Calculated properties

Within rev-vdW-DF2, the reaction Al(C2H5)2(MeCp)* → Al(C2H5)2* + (MeCp)* on Al-terminated D023-ZrAl3(110) (remark: a reactant or product has no intact minimum) is found to have an Al-C bond length in the transition state (breaking bond) of 2.56 Å, a ν_imag of the transition state (magnitude, slab frozen) of 73 cm^-1, a net atomic Bader charges summed over the adsorbate in the transition state of -0.71 e and a ΔZPE‡ (forward) of 0.00 eV.
Within rev-vdW-DF2, the reaction Al(C2H5)3* → Al(C2H5)2* + C2H5* on Al-terminated RuAl(100) precovered with 1.9 dmbd per nm² (1.61 nm² cell, dmbd: 2,3-dimethylbutadiene) (remark: the layer rearranges into a higher form than its reference, and a lower one may exist) is found to have an Al-C bond length in the transition state (breaking bond) of 3.48 Å, a ν_imag of the transition state (magnitude, slab frozen) of 76 cm^-1, a net atomic Bader charges summed over the adsorbate in the transition state of -0.39 e and a ΔZPE‡ (forward) of -0.09 eV.